{"formula": "InGaZnO4 (amorphous, low density, 4.75 g/cm³)", "case": "Ga atom (bonded to 4 O at 1.84 to 1.95 Å), pristine structure from quench run 5", "xc": "HSE06 on r2SCAN geometries", "remark": "such values missed their lab check; a learned potential made the glass", "NQCC C_Q for Ga-71 [MHz]": 36.6}